DFT results

Ni(C2H5)Cl* → NiCl* + C2H5* on Al-terminated NiAl(100) / rev-vdW-DF2 / dTS(Ni-C), breaking bond: 3.43 Å / abs(ν_imag) at the TS, rigid slab: 99 cm-1 / net adsorbate charge at the transition state from Bader analysis: -2.80 e / E_ZPE(TS) − E_ZPE(IS): -0.04 eV
reaction Ni(CH2CHCH)(Cp)* → Ni(Cp)* + CH2CHCH* on Ni/Si-terminated NiSi(010) (axes b < a < c) / rev-vdW-DF2 / dTS(Ni-C), breaking bond: 3.02 Å / abs(ν_imag) at the TS, rigid slab: 105 cm-1 / net adsorbate charge at the transition state from Bader analysis: -2.45 e / E_ZPE(TS) − E_ZPE(IS): -0.05 eV